With PBEsol, we obtain for K3Ta2NbS9 [P4/mmm] a ρ of 4.279 g/cm³, an average nearest-neighbor distance of 2.601 Å, a lattice parameter a of 4.810 Å, a lattice constant c of 14.44 Å and a ⟨d_NN⟩ (S site, 2-fold coordination) of 2.405 Å.
With PBEsol, we obtain for CdSn4S2Te3 [I4mm] (at 1 GPa) an electronic DOS in a window of about ±0.2 eV centered on the Fermi energy of 0.202 states/eV per atom.
Calculations on PtRuGeSi [Pm] (on the lattice of PtNiGeSi) with PBEsol yield an electronic DOS in a window of about ±0.2 eV centered on the Fermi energy of 0.560 states/eV per atom.
With PET-OMat-S (machine-learned potential), we obtain for Nb2CN [P4/mmm] (+4.5% uniaxial strain along [100], other dimensions held) an energy difference ΔE with respect to the unstrained lattice of 28.56 meV per atom and a uniaxial stress σ (positive in tension) of 17.32 GPa.